Calculated properties

## La$_3$CmO$_4$Cl$_4$ in No. 25
r2SCAN results
occupation n_5d per La atom: 1.2
occupied La 5d band centre relative to the VBM: -2.38 eV
occupation n_4f per La atom: 0.2
occupied La 4f band centre relative to the VBM: -1.45 eV
per-atom curium 6d orbital population (occupied states): 1.2
center of gravity of occupied Cm 6d states relative to the valence band edge E$_v$: -2.39 eV

## Ba$_2$ZnIn$_2$ in No. 12
r2SCAN results
occupation n_5p per Ba atom: 6.0
barium 5p band centre (filled states only, Fermi level at zero): -14.00 eV
occupation n_3d per Zn atom: 10
zinc 3d band centre (filled states only, Fermi level at zero): -7.14 eV
occupation n_5s per In atom: 1.5
indium 5s band centre (filled states only, Fermi level at zero): -5.14 eV

## Sc$_6$Ga$_2$C in No. 225
r2SCAN results
occupation n_3d per Sc atom: 1.8
scandium 3d band centre (filled states only, Fermi level at zero): -1.81 eV
occupation n_4s per Ga atom: 1.3
gallium 4s band centre (filled states only, Fermi level at zero): -6.48 eV
occupation n_4p per Ga atom: 2.9
gallium 4p band centre (filled states only, Fermi level at zero): -1.92 eV

## Pa4VO10 in R-3m
r2SCAN results
occupation n_6d per Pa atom: 1.5
protactinium 6d band centre (filled states only, Fermi level at zero): -7.08 eV
occupation n_5f per Pa atom: 1.7
protactinium 5f band centre (filled states only, Fermi level at zero): -3.65 eV
occupation n_3d per V atom: 3.2
vanadium 3d band centre (filled states only, Fermi level at zero): -3.11 eV

## YAg$_2$Al$_2$ in No. 129
r2SCAN results
occupation n_4d per Y atom: 2.1
yttrium 4d band centre (filled states only, Fermi level at zero): -1.92 eV
occupation n_4d per Ag atom: 9.7
silver 4d band centre (filled states only, Fermi level at zero): -5.69 eV
occupation n_3p per Al atom: 2.5
aluminum 3p band centre (filled states only, Fermi level at zero): -2.76 eV

## VRh6Pt5 in Cmmm
r2SCAN results
occupation n_3d per V atom: 3.7
vanadium 3d band centre (filled states only, Fermi level at zero): -2.48 eV
occupation n_4d per Rh atom: 8.2
rhodium 4d band centre (filled states only, Fermi level at zero): -2.89 eV
occupation n_5d per Pt atom: 8.8
platinum 5d band centre (filled states only, Fermi level at zero): -3.88 eV

## ScCoRuAl in No. 216
r2SCAN results
occupation n_3d per Sc atom: 1.9
scandium 3d band centre (filled states only, Fermi level at zero): -2.15 eV
occupation n_3d per Co atom: 7.9
cobalt 3d band centre (filled states only, Fermi level at zero): -1.42 eV
occupation n_4d per Ru atom: 7.6
ruthenium 4d band centre (filled states only, Fermi level at zero): -1.90 eV

## barium hafnium sulfide (BaHfS$_3$) in No. 12
r2SCAN+rVV10 results
occupation n_5p per Ba atom: 6.0
occupied Ba 5p band centre relative to the VBM: -12.62 eV
occupation n_5d per Hf atom: 2.7
occupation n_3p per S atom: 4.9
occupied S 3p band centre relative to the VBM: -2.23 eV

## Sc$_4$Cu$_3$Ga$_{16}$ in No. 123
r2SCAN results
occupation n_4p per Ga atom: 2.2
gallium 4p band centre (filled states only, Fermi level at zero): -4.16 eV

## InAsS$_3$ in No. 62
r2SCAN+rVV10 results
occupation n_5s per In atom: 0.9
occupied In 5s band centre relative to the VBM: -5.86 eV
occupation n_5p per In atom: 1.6
occupation n_4s per As atom: 1.9
occupied As 4s band centre relative to the VBM: -10.06 eV
occupation n_4p per As atom: 2.6

## Rb$_5$Cl$_2$F$_3$ in No. 12
r2SCAN+rVV10 results
occupation n_4p per Rb atom: 6.0
occupied Rb 4p band centre relative to the VBM: -7.94 eV
occupation n_3p per Cl atom: 5.8
occupied Cl 3p band centre relative to the VBM: -0.34 eV
occupation n_2p per F atom: 5.9
occupied F 2p band centre relative to the VBM: -0.72 eV

## Sc$_6$In$_5$Al in No. 65
r2SCAN results
occupation n_3p per Al atom: 2.4
aluminum 3p band centre (filled states only, Fermi level at zero): -2.47 eV

## NiZr$_2$Se$_4$ in No. 12
r2SCAN results
occupation n_3d per Ni atom: 8.8
nickel 3d band centre (filled states only, Fermi level at zero): -2.02 eV
occupation n_4d per Zr atom: 2.9
occupation n_4p per Se atom: 4.5
selenium 4p band centre (filled states only, Fermi level at zero): -4.04 eV

## C$_{12}$H$_6$Cl$_2$N$_4$O$_5$ in No. 2
r2SCAN+rVV10 results
occupation n_2p per N atom: 2.3
occupied N 2p band centre relative to the VBM: -6.46 eV
occupation n_3p per Cl atom: 5.0
occupied Cl 3p band centre relative to the VBM: -2.83 eV

## Ti$_8$GaSi$_2$ in No. 12
r2SCAN results
occupation n_3d per Ti atom: 3.0
titanium 3d band centre (filled states only, Fermi level at zero): -1.41 eV
occupation n_4s per Ga atom: 1.2
gallium 4s band centre (filled states only, Fermi level at zero): -6.84 eV
occupation n_4p per Ga atom: 2.8
gallium 4p band centre (filled states only, Fermi level at zero): -2.38 eV

## C13H12ClNO in P-1
r2SCAN+rVV10 results
occupation n_2p per C atom: 2.8
occupied C 2p band centre relative to the VBM: -4.97 eV
occupation n_1s per H atom: 0.6
occupied H 1s band centre relative to the VBM: -6.02 eV
occupation n_2p per O atom: 4.7
occupied O 2p band centre relative to the VBM: -4.95 eV

## Ti$_5$PdIn$_4$ in No. 123
r2SCAN results
occupation n_5p per In atom: 2.5
indium 5p band centre (filled states only, Fermi level at zero): -3.17 eV

## Sc$_4$IrCu$_3$ in No. 123
r2SCAN results
occupation n_3d per Sc atom: 1.9
scandium 3d band centre (filled states only, Fermi level at zero): -2.20 eV
occupation n_5d per Ir atom: 8.1
iridium 5d band centre (filled states only, Fermi level at zero): -3.04 eV
occupation n_3d per Cu atom: 9.7
copper 3d band centre (filled states only, Fermi level at zero): -3.34 eV

## strontium indium sulfide (SrIn$_2$S$_4$) in No. 70
r2SCAN+rVV10 results
occupation n_5s per In atom: 0.9
occupied In 5s band centre relative to the VBM: -5.76 eV
occupation n_5p per In atom: 1.5
occupation n_3p per S atom: 4.9
occupied S 3p band centre relative to the VBM: -1.65 eV

## magnesium cyanamide (MgCN$_2$) in No. 194
r2SCAN results
occupation n_2p per C atom: 1.9
occupied C 2p band centre relative to the VBM: -5.05 eV
occupation n_2p per N atom: 4.2
occupied N 2p band centre relative to the VBM: -3.62 eV

## Sc$_2$Pd$_2$Al in No. 15
r2SCAN results
occupation n_3d per Sc atom: 1.7
scandium 3d band centre (filled states only, Fermi level at zero): -2.08 eV
occupation n_4d per Pd atom: 9.3
palladium 4d band centre (filled states only, Fermi level at zero): -3.89 eV
occupation n_3p per Al atom: 2.6
aluminum 3p band centre (filled states only, Fermi level at zero): -2.65 eV

## RbCuPtSe$_3$ in No. 11
r2SCAN+rVV10 results
occupation n_4p per Se atom: 4.6
selenium 4p band centre (filled states only, Fermi level at zero): -4.00 eV

## HfTi$_2$NiPd$_3$As$_4$ in No. 6
r2SCAN results
occupation n_5d per Hf atom: 3.1
hafnium 5d band centre (filled states only, Fermi level at zero): -3.31 eV
occupation n_3d per Ti atom: 2.9
titanium 3d band centre (filled states only, Fermi level at zero): -2.23 eV
occupation n_3d per Ni atom: 8.9
nickel 3d band centre (filled states only, Fermi level at zero): -2.11 eV

## CsK5O2I2 in Cmmm
r2SCAN+rVV10 results
occupation n_5p per I atom: 5.7
occupied I 5p band centre relative to the VBM: -4.05 eV

## YAu$_{11}$Ga in No. 12
r2SCAN results
occupation n_4p per Ga atom: 2.6
gallium 4p band centre (filled states only, Fermi level at zero): -4.50 eV

## Rb$_3$Y(IO$_3$)$_6$ in No. 2
r2SCAN results
occupation n_2p per O atom: 5.0
occupied O 2p band centre relative to the VBM: -2.24 eV

## vanadium (V) in No. 51
r2SCAN results
occupation n_3d per V atom: 4.0
vanadium 3d band centre (filled states only, Fermi level at zero): -1.47 eV

## C$_{14}$H$_{16}$O$_2$Pd in No. 20
r2SCAN+rVV10 results
occupation n_2p per O atom: 4.7
occupied O 2p band centre relative to the VBM: -2.84 eV

## half-Heusler ZrNiSn in F-43m
r2SCAN results
occupation n_5p per Sn atom: 3.1
occupied Sn 5p band centre relative to the VBM: -2.40 eV

## Ca$_6$In$_5$Sn in No. 65
r2SCAN results
occupation n_5s per In atom: 1.6
indium 5s band centre (filled states only, Fermi level at zero): -5.32 eV
occupation n_5p per In atom: 2.7
indium 5p band centre (filled states only, Fermi level at zero): -1.65 eV
occupation n_5s per Sn atom: 1.7
tin 5s band centre (filled states only, Fermi level at zero): -7.19 eV

## Rh$_4$GaSi$_3$ in No. 146
r2SCAN results
occupation n_3p per Si atom: 2.6
silicon 3p band centre (filled states only, Fermi level at zero): -4.81 eV

## Nd$_2$Ru$_3$Ge$_5$ in No. 72
r2SCAN results
occupation n_4p per Ge atom: 2.6
germanium 4p band centre (filled states only, Fermi level at zero): -3.49 eV